Crystal & Symmetry & System & Functional & Remark & Result \\
\hline
niobium disilicide & #180 & freestanding 1.08-nm-diameter nanowire oriented along the [2$\bar{1}$$\bar{1}$0] direction, 30 atoms per unit cell, composition Nb$_{10}$Si$_{20}$ & RPBE on rescaled r²SCAN geometries & partly reconstructed from the ideal cut; functionals differ widely on its moments; its moments gain little, and may vanish with more k-points & largest atomic magnetic moment 0.00 μB \\
wurtzite AlN & P63mc & Ga on Al's site next to interstitial H, charge 0, spin 1/2, about Cs symmetry, nucleus: N with 4 Al at 1.88 to 1.93 Å and 1 H at 2.11 Å, 2.11 Å from the atom with the most spin & hybrid DFT (HSE06) & this charge is never the stable one & principal ¹⁴N hyperfine value (smallest in size) 9.32 MHz; principal ¹⁴N hyperfine value (middle in size) 9.33 MHz; principal ¹⁴N hyperfine value (largest in size) 20.1 MHz; core-polarization part of the isotropic ¹⁴N hyperfine coupling -3.18 MHz \\
beta-Si3N4 & P63/m & Ge on Si's site next to Ge on Si's site, net spin 1 μB at charge -1 and 0 μB at charge -2, in a metastable form at charge -2 & DD-r²SCAN & one charge is never the lowest (negative U) & transition level above valence band (-1/-2) 5.84 eV; transition level below conduction band (-1/-2) 1.11 eV \\
zinc telluride & #216 & N–Al defect pair (N$_{\mathrm{Te}}$–Al$_{\mathrm{Zn}}$), charge 0, C3v symmetry, local vibrational mode: the highest of 4 found about its light atoms, shared by the defect's Al and N & DFT (r2SCAN) & further local modes may be missing & share of the mode's kinetic energy (on the defect's N) 0.75; share of the mode's kinetic energy (on the defect's Al) 0.24; angle of the motion from a ⟨111⟩ direction (for the defect's N) 0 degrees \\
gaseous InCl2(NHtBu) & - & name: (tert-butylamido)dichloroindium & binary-encounter-Bethe (BEB) theory on Hartree-Fock orbitals with an ωB97M-V threshold & this method missed its lab check & peak total electron-impact ionization cross section 21.9 Å² \\
acid hydrolysis of the Ge–Si bond in the SiGe cluster model GeH(SiH$_3$)$_2$-SiH$_3$ by aqueous H$_3$O⁺ & - & 3 explicit H2O added, c(etchant) = 1 mol/L, alternative path other than the lowest found, dissociative & ωB97M-V/C-PCM//B3LYP-D4 & this method missed its lab check; rough, as a constrained structure stands in for a saddle; ωB97M-V's barriers for Ge and SiGe are far above those from measured etch rates & Gibbs energy barrier at 25 °C (largest rise from the reactants or any minimum reached first) 208.7 kJ/mol \\
adsorbate-free Cu(100) & - & reaction SiH2Cl2 → SiH2Cl* + Cl* (dissociative adsorption), 1.01 nm² surface cell & transition-state theory on rev-vdW-DF2//r²SCAN+rVV10 & r2SCAN+rVV10 missed its lab check on barriers & log10 of the rate of crossing the barrier in s⁻¹ (from the gas at 1 Torr, per free site, 300 °C) 4.2; log10 of the rate of crossing the barrier in s⁻¹ (from the gas at 1 Torr, per free site, 400 °C) 3.7; log10 of the rate constant of crossing the barrier in s⁻¹ (from the adsorbed state, 100 °C) 9.8; log10 of the rate constant of crossing the barrier in s⁻¹ (from the adsorbed state, 200 °C) 10.5; log10 of the rate constant of crossing the barrier in s⁻¹ (from the adsorbed state, 300 °C) 10.9; log10 of the rate constant of crossing the barrier in s⁻¹ (from the adsorbed state, 400 °C) 11.2 \\
amorphous Al2O3 with 7.2 OH per nm² & - & C atom (bonded to 2 C and Si) of intact adsorbed SiPh(OMe)3, coverage 0.45 per nm² & PBEsol ΔSCF on r²SCAN+rVV10 geometries & its lab check passed, but had no case like this; one small patch, and a learned potential made the glass; the surface is metastable, as it has a lower form & core-level C 1s binding energy (from the vacuum level of the adsorbate-free surface, calibrated to one measured line) 289.91 eV \\
bond cleavage in SiHCl* yielding SiCl* and H* on the Co/Si-terminated (100) facet of CoSi decorated with Si adatoms at 13.7 nm⁻² & - & surface cell area 1.17 nm² & RPBE//rev-vdW-DF2 & the surface itself rearranges & activation barrier from the adsorbed reactant 0.46 eV; reverse activation barrier from the separately adsorbed products 1.20 eV; energy of the transition state less that on the clean surface, both relative to the gas 0.59 eV \\
diamond cubic elemental silicon & - & B–Al defect pair (B$_{\mathrm{Si}}$–Al$_{\mathrm{Si}}$), spin magnetic moments of 1 and 0 μB in charge states -1 and -2, respectively & HISS + one-dimensional multiphonon theory with HSE06 coupling & the pair isn't bound at some charges; from an extrapolated curve; other routes probably dominate; such values missed their lab check badly, and real capture can be far faster & direct multiphonon capture cross-section at 300 K (hole capture at charge -2) 1.1e-15 cm² \\
isolated W adatom on Ti(0001) under 1.5% biaxial compressive strain & - & - & DFT (PBEsol) & the program warned about an electronic state; functionals disagree on its spin & distance to the nearest Ti atom (at its lowest site) 2.40 Å; height above the clean surface's outermost atom (at its lowest site) 1.55 Å; magnitude of its Hirshfeld spin moment (at its lowest site) 0.02 μB \\
a-GaZnO (Ga:Zn = 1:2) & - & O atom (bonded to 2 Ga and 1 Zn; 3.62 Å from the defect) at an O vacancy (charge 0; the missing O was bonded to 1 Ga and 3 Zn; nearest metals Ga at 1.4 Å, Zn at 2.0 Å, Zn at 2.4 Å, Zn at 2.5 Å and Ga at 3.4 Å) & LAK on r²SCAN geometries & such values missed their lab check; a learned potential made the glass; includes a lasting rearrangement of the glass & quadrupole coupling C_Q of ¹⁷O 4.71 MHz \\
sinoite (disilicon dinitride oxide) & - & N–Al defect pair (N$_{\mathrm{O}}$–Al$_{\mathrm{Si}}$), lowest-energy configuration for each charge state & hybrid DFT (HSE06) & the pair may not be bound; the supercell may bias an open shell's anisotropy; not checked against measurements & lowest principal value of the elastic dipole (positive if it expands the crystal) (charge -1, Fermi level at the valence band top) 7.7 eV; middle principal value of the elastic dipole (positive if it expands the crystal) (charge -1, Fermi level at the valence band top) 9.9 eV; highest principal value of the elastic dipole (positive if it expands the crystal) (charge -1, Fermi level at the valence band top) 13.3 eV \\
(101) surface of α-cristobalite SiO$_2$ with 4.9 Q³ silanols/nm² & - & band of the O-H stretch of hydrogen-bonded OH bonded to Si (one mode per cell) at the reacting site after the step O-HfI3* + NH3 → O-HfI2(NH2)* + HI (earlier: HfI4 binds at O-H and loses I as HI), cell area 1.6 nm² & DFT (PBEsol) & not checked against measurements; another conformer than in r2SCAN+rVV10; the product may have lower forms; rough, from few k-points & infrared intensity (per cell, summed over both in-plane directions) 2400 km/mol \\
rhombohedral perovskite lanthanum aluminum oxide & - & La monovacancy, spin magnetic moments of 3 and 2 μB in charge states 0 and -1, respectively & HISS & the spin is unsure; this method missed its lab check & transition level above valence band (0/-1) 1.02 eV; transition level below conduction band (0/-1) 5.14 eV \\
zirconium(IV) silicate & #141 & Ni at an interstitial site & hybrid DFT (HSE06) & a lower state may be missing; this method missed its lab check & highest stable charge 3 e \\
wet-chemical Ge-Si bond oxidation in native-oxide-capped SiGe (cluster model Ge(OSiH$_3$)$_3$-SiH$_3$) by aqueous HO$_2$⁻ & - & 3 extra explicit H2O, [etchant] = 1 M, multistep oxidation pathway & ωB97M-V/C-PCM//B3LYP-D4 & this method missed its lab check; another path, with a much lower barrier, may be taken instead; ωB97M-V's barriers for Ge and SiGe are far above those from measured etch rates & Gibbs energy barrier at 25 °C (largest rise from the reactants or any minimum reached first, even off the path) 63.2 kJ/mol; log10 of the Eyring rate per bond in s⁻¹ (25 °C, 1 mol/L of etchant) 1.7 \\
the aqueous reaction HF + Zr(OH)(OSiH3)3 → SiH3(OH) + ZrF(OH)(OSiH3)2 & - & undissociated molecules at 1 mol/L in pure water, no explicit solvent & ωB97M-V/SMD//B3LYP-D4 & checked against only a few measurements; the continuum hydrates HF too weakly & Gibbs energy of reaction at 25 °C -35.4 kJ/mol; electronic energy of reaction -33.1 kJ/mol \\
a-InGaO (In:Ga = 1:1) & - & O atom (bonded to 1 In and 2 Ga; 3.97 Å from the defect) at interstitial H (charge +1; as a hydroxyl; nearest metals Ga at 2.3 Å, Ga at 2.5 Å, In at 2.7 Å, In at 2.8 Å and Ga at 3.3 Å) & LAK on r²SCAN geometries & such values missed their lab check; a learned potential made the glass; includes a lasting rearrangement of the glass & quadrupole coupling C_Q of ¹⁷O 5.04 MHz \\
Ru(PF$_3$)* → Ru* + PF$_3$* step on aluminum/ruthenium-terminated RuAl(110) & - & - & rev-vdW-DF2 & this method missed its lab check & activation barrier from the adsorbed reactant 0.29 eV \\
a single Cl adatom on Rh(110) & - & - & transition-state theory on RPBE with PBEsol's prefactor & the same calculation in r2SCAN+rVV10 missed its lab check on barriers & rate per path of hopping in the easiest direction (25 °C) 2.4e+07 s⁻¹; rate per path of hopping in the easiest direction (100 °C) 2.9e+08 s⁻¹; rate per path of hopping in the easiest direction (250 °C) 4.9e+09 s⁻¹; rate per path of hopping in the easiest direction (400 °C) 2.3e+10 s⁻¹ \\
free-standing monolayer 2H-MoS$_2$ with Se replacing S next to a vacancy of S in the opposite S plane & - & - & dielectric-dependent range-separated hybrid r²SCAN & - & most stable charge with Fermi level in mid gap 0.00 e; highest stable charge 1 e; lowest stable charge -1 e \\
zinc-blende GaAs & F-43m & Au on Ga's site, in its lowest form at each charge & DD-r²SCAN & the spin is unsure & relaxation volume (charge 0) 4.0 Å³; slope of the formation energy with tensile biaxial strain in the (001) plane (charge 0, minimum over orientations) -57 meV/%; slope of the formation energy with tensile biaxial strain in the (001) plane (charge 0, maximum over orientations) -4 meV/%; slope of the formation energy with tensile strain under uniaxial stress along [110] (charge 0, minimum over orientations) -66 meV/%; slope of the formation energy with tensile strain under uniaxial stress along [110] (charge 0, maximum over orientations) 10 meV/% \\
a-In–Ga–Zn–O with cation ratio In:Ga:Zn = 1:1:4 & - & In atom (with a share of the trapped electrons; neighbours O at 2.08, 2.15, 2.24, 2.41 and 2.48 Å; nearest metal Ga at 2.58 Å; 1.77 Å from the defect) at an O vacancy with one H 4.2 Å away (charge -1; as H on metal; the missing O was bonded to 1 In and 3 Zn; the metals nearest to the vacant site are Ga at 1.5 Å, In at 1.8 Å, Zn at 2.5 Å, Zn at 2.6 Å and Zn at 3.3 Å) & DFT (r2SCAN) & not checked against measurements; a learned potential made the glass; metals trap two of the electrons, and in HSE06 such forms are almost never as stable as charge +1; without the cell's charged background, about 0.2 eV higher per unit of positive charge; with the core hole its sign may differ & initial-state In 1s binding-energy shift (relative to its element's mean in the defect-free film) -0.22 eV; initial-state In 1s binding-energy shift (relative to the same atom without the defect) -0.03 eV \\
B1 magnesium monoxide & - & Os on the Mg site, charge +2, spin 1, about D4h symmetry, nucleus: Os with 6 O at 1.98 to 2.05 Å, part of the defect and with the most spin & hybrid DFT (HSE06) & transition-metal guests' couplings missed their lab check; much of the isotropic part may be the PAW potential's error; the PAW potential made test molecules' isotropic parts too large; the orbital term is left out, and may be large; the isotropic part lacks core polarization; in a test radical the isotropic part was over 25% off the all-electron value & principal ¹⁸⁹Os hyperfine value (smallest in size) -243 MHz; principal ¹⁸⁹Os hyperfine value (middle in size) -374 MHz; principal ¹⁸⁹Os hyperfine value (largest in size) -374 MHz \\
reaction Ni(dmap)2(g) + 5/3 Al(CH3)3(g) → NiAl(s) + 2/3 AlH2(dmap)(g) + 4/3 CH3N(CH3)CH2C(CH3)O(g) + 5 CH3(g) & - & dmap: 1-dimethylamino-2-propoxide & optB88-vdW//rev-vdW-DF2 & this method missed its lab check, putting depositions too far uphill & electronic reaction energy 7.58 eV; reaction free energy with each gas at 1 bar (200 °C) 3.68 eV; reaction free energy with each gas at 1 bar (300 °C) 3.00 eV; reaction free energy with each gas at 1 bar (400 °C) 2.33 eV \\
initially bare Al(110), then modified (added Br: 6.7 per nm²) & - & recoil ejection of Al from the surface, kick along the outward normal to the Al atom, which has 7 Al-Al and 2 Al-Br bonds to the surface and lies 2.24 Å below the highest atom, 0.90 nm² cell at 0 K, one trajectory after a recoil of 9.541 eV, the departing fragment being the kicked atoms with any ligands that hung on them, less any that have broken away & r²SCAN molecular dynamics & - & greatest force pulling the departing fragment back 8.50 eV/Å; rise of the departing fragment at the greatest force 1.24 Å \\
SiH2Cl2 adsorbed on Ru/Si-terminated CsCl-type RuSi(110) precovered with 16.5 Ru per nm² & - & surface cell area 0.97 nm² & optB88-vdW//rev-vdW-DF2 & the same calculation in rev-vdW-DF2 missed its lab check on clean surfaces; the program warned about an electronic state; an adsorbed state may be short-lived; it may split as it lands & adsorption energy (negative if bound) -0.78 eV \\
magnesium and tungsten co-doped AlN, rocksalt phase, at 6.25% and 2.08% of the cation sites, respectively & - & zero stress, one Al$_{44}$Mg$_3$WN$_{48}$ special quasirandom structure (SQS) & HSE06 on r²SCAN+rVV10 geometries & this method missed its lab check & computed band gap (counting any defect levels) 2.32 eV \\
low-k organosilicate glass (SiCOH) with a 1:1 CH3:Si ratio (Si$_{22}$C$_{22}$O$_{33}$H$_{66}$ supercell) & - & reaction Si-CH3 + CH3OH → Si-OCH3 + CH4 of one molecule with one Si-CH3 bond, precursor complex at one representative site, r(Si–C) = 1.84 Å, first shell of attacked Si: 3 O + 1 C, of leaving C: 3 H + 1 Si, at 110°, 111° and 113° from the C–Si bond & r²SCAN+rVV10 & the glass is a bond-switching model & distance from the attacked Si to the leaving C 1.84 Å; distance from the attacked Si to the molecule's O 5.29 Å; distance from the molecule's O to the transferred H 0.97 Å; distance from the leaving C to the transferred H 4.93 Å \\
a single Pd adatom at a B step (with a triangular microfacet) of Ir(111) & - & - & transition-state theory on PBEsol with r²SCAN+rVV10's prefactor & the same calculation in r2SCAN+rVV10 missed its lab check on barriers & rate per path of hopping along the step's foot (25 °C) 2.7 s⁻¹; rate per path of hopping along the step's foot (100 °C) 630 s⁻¹; rate per path of hopping along the step's foot (250 °C) 320000 s⁻¹; rate per path of hopping along the step's foot (400 °C) 1e+07 s⁻¹ \\
Sb_ad on free-standing ML GaSe & - & - & r²SCAN+rVV10 & - & most stable charge with Fermi level in mid gap 0.00 e \\